DFT results

compound; system; functional; remark; result
bare TiN(100) surface; "reaction [C4H7O2]* + Ru(EtCp)2 → EtCp* + [C4H7O2]Ru(EtCp)* (Ru(EtCp)2 = bis(ethylcyclopentadienyl)ruthenium) at a full inhibitor layer of butanoic acid (bound by nPrCOOH → C4H7O2* + ½ H2; 5.6 per nm²), 1.78 nm² supercell"; optB88-vdW//r2SCAN+rVV10; "not checked against measurements; from a constrained structure, not a true saddle"; "E_TS − E(separated reactants) 7.35 eV; ΔE‡ (from the adsorbed state) 8.15 eV"
non-crystalline SiO2 with 4.1 surface OH groups per square nanometer; "reaction RuCpEt(CO)2 → Ru(C5H5)Et(CO)* + CO (RuCpEt(CO)2 = dicarbonyl(cyclopentadienyl)(ethyl)ruthenium) at a full inhibitor layer of bis(dimethylamino)dimethylsilane (bound by SiMe2(NMe2)2 + H* → SiC4H12N* + C2H7N; 2.1 per nm²), 1.45 nm² supercell"; ωB97M-V//r2SCAN+rVV10; "not checked against measurements; from a constrained structure, not a true saddle; one patch of a glass that a learned potential made; the slab has a lower form"; "E_TS − E(separated reactants) 1.61 eV; ΔE‡ (from the adsorbed state) 2.44 eV; ΔE_TS = E_TS(with inhibitor) − E_TS(without inhibitor), best site on each surface 0.50 eV"
bare tungsten(110); "reaction [C5H8N]* + Hf(NMe2)4 → NMe2* + [C5H8N]Hf(NMe2)3* (Hf(NMe2)4 = tetrakis(dimethylamido)hafnium) at a full inhibitor layer of pentanenitrile (bound by BuCN → C5H8N* + ½ H2; 2.7 per nm²), 1.48 nm² supercell"; optB88-vdW//r2SCAN+rVV10; "not checked against measurements; the top may be a constrained point on the way into the layer"; "E_TS − E(separated reactants) 0.64 eV; ΔE‡ (from the adsorbed state) 1.72 eV"
amorphous HfO2 with 6.7 OH per nm²; "reaction O-H* + Hf(MeCp)2Me(OMe) → O-Hf(MeCp)2Me* + MeOH (Hf(MeCp)2Me(OMe) = methoxo(methyl)bis(methylcyclopentadienyl)hafnium) at a full inhibitor layer of ethanol (bound by EtOH + OH* → C2H5O* + H2O; 5.9 per nm²), less one molecule per cell,, 1.19 nm² cell"; HSE06-D3(BJ)//r2SCAN+rVV10; "not checked against measurements; a spectator ligand has slipped on or left its metal; one patch of a glass that a learned potential made"; "E_TS − E(separated reactants) 1.77 eV; ΔE‡ (from the adsorbed state) 2.81 eV; ΔE_TS = E_TS(with inhibitor) − E_TS(without inhibitor), best site on each surface 2.62 eV; ΔE_rxn (separated reactants → adsorbed products) 1.74 eV; overall reaction energy, separated reactants to separated products 1.89 eV"
bare Cu(111); "reaction Hf(MeCp)2Me2 → Hf(MeCp)2Me* + Me* (Hf(MeCp)2Me2 = dimethylbis(methylcyclopentadienyl)hafnium) at a full inhibitor layer of aniline (bound by aniline → C6H6N* + ½ H2; 5.4 per nm²), 1.48 nm² cell"; rev-vdW-DF2//r2SCAN+rVV10; "not checked against measurements; a higher saddle may lie on the way; a surface atom is drawn up, over an unknown barrier; from a constrained structure, not a true saddle"; "E_TS − E(separated reactants) 2.42 eV; ΔE‡ (from the adsorbed state) 2.88 eV; ΔE_TS = E_TS(with inhibitor) − E_TS(without inhibitor), best site on each surface 2.44 eV"
bare ruthenium(0001); "reaction Ru(tmm)(CO)3 → C7H5O3Ru* + H* (by C-H scission; Ru(tmm)(CO)3 = tricarbonyl(trimethylenemethane)ruthenium) at a full inhibitor layer of 1,2-ethanedithiol (bound by ethanedithiol → C2H5S2* + ½ H2; 3.2 per nm²), 1.57 nm² supercell"; rev-vdW-DF2//r2SCAN+rVV10; not checked against measurements; "E_TS − E(separated reactants) 0.84 eV; ΔE‡ (from the adsorbed state) 1.20 eV; ΔE_TS = E_TS(with inhibitor) − E_TS(without inhibitor), best site on each surface 3.88 eV; ΔE_rxn (separated reactants → adsorbed products) 0.41 eV"